Formula	Case	Theory	Remark	Result
gas-phase dissociative electron attachment e⁻ + SiF3(NHMe) → SiF2(NHMe)⁻ + F	-	PBE0-D3(BJ)//ωB97X-D3(BJ)	not checked against measurements	0 K thermochemical threshold energy 5.16 eV
the reaction Ru(CH2CHCHCH2)* → Ru(CH2CHCHCH)* + H* on Ru(10-15)	-	harmonic transition-state theory on r²SCAN+rVV10//rev-vdW-DF2	the same calculation in rev-vdW-DF2 missed its lab check on barriers	log10 of the forward rate constant in s⁻¹ at 200 °C 7.9; log10 of the forward rate constant in s⁻¹ at 300 °C 8.7; log10 of the forward rate constant in s⁻¹ at 400 °C 9.3; log10 of the reverse rate coefficient in s⁻¹ per surface site at 300 °C, for unit coverages of the reacting species 4.9
HfO2(-111) (monoclinic, hydroxylated, 2.3 terminal OH nm⁻² + 2.3 bridging OH nm⁻²)	intact adsorbed MgCp2, surface coverage 0.76 nm⁻²	r²SCAN on r²SCAN+rVV10 geometries	partly dissociated, with a bond stretched by over 18%	vacuum level with the adsorbate relative to that of the adsorbate-free surface 0.14 eV
threefold-coordinated Si atom (two Si neighbors, one Ge neighbor, one dangling bond) near the interface of nitrided SiO2 on Si0.75Ge0.25(110) strained to the in-plane lattice constant of Si	0.7 Å into the Si0.75Ge0.25 from interface 1, Fermi level at the VBM of Si0.75Ge0.25, against H2 molecules	DFT-r2SCAN	one site in one model; not checked against measurements	defect formation energy from the H-passivated site, charge state +1 1.38 eV; defect formation energy from the H-passivated site, charge state 0 1.10 eV; defect formation energy from the H-passivated site, charge state -1 1.55 eV